HSE06 predicts that Pb_Cu in Al3Cu2 [P-3m1] (site fraction 1/12) has a density of states within about 0.4 eV of the Fermi level of 0.237 states/eV per atom.